First-principles data

Task: estimate the PBEsol result for Ca2GeN4Si (I-4).
Answer: elastic-constant Debye temperature T_D 582.7 K

Q: What does PET-MAD-S 1.6+D3(BJ) (machine-learned potential) give for I4LiNa2Tl (Cmmm)?
A: The elastic-constant Debye temperature T_D is 144.2 K.

Task: estimate the PBEsol result for In4P3Sb (I-42m).
Answer: elastic-constant Debye temperature T_D 260.7 K

Q: What does PBEsol give for AgK5O2Po (P4/mmm)?
A: The elastic-constant Debye temperature T_D is 192.1 K.

Task: estimate the PBEsol result for Nb4Ni (C2/m).
Answer: elastic-constant Debye temperature T_D 336.9 K

Q: What does PBEsol give for CdMgTe6Zn4 (P3m1)?
A: The elastic-constant Debye temperature T_D is 200.9 K.

Q: What does PBEsol give for AsBCa3O3 (P63/mmc)?
A: The elastic-constant Debye temperature T_D is 491.6 K.

Task: estimate the HSE06 result for Cd4N6NbTa (C2).
Answer: elastic-constant Debye temperature T_D 297.3 K

Q: What does PBEsol give for Y2Hf2O7 (yttrium hafnate) (C2/m)?
A: The elastic-constant Debye temperature T_D is 297.1 K.

Task: estimate the PBEsol result for HgMgS4Zn2 (P3m1).
Answer: elastic-constant Debye temperature T_D 266.0 K

Task: estimate the r2SCAN result for SSe2TeZn4 (P-4m2).
Answer: elastic-constant Debye temperature T_D 278.6 K

Q: What does PBEsol give for BaCaClP (R3m)?
A: The elastic-constant Debye temperature T_D is 235.6 K.